Calculated properties

An O atom (bonded to 1 Ga at 1.85 Å and 2 In at 2.12 to 2.20 Å; 4.6 Å from the defect's centre; 4.6 Å into the amorphous InGaZnO4 from the interface) at an O vacancy (charge 0; 0.9 Å into the amorphous InGaZnO4 from the interface) in a stack of bilayer of a-HfO₂ on top of a-InGaZnO₄ was studied in HSE06 hybrid DFT (remark: one small model of the interface), where its O IAO charge (ground state) equals -0.85 e.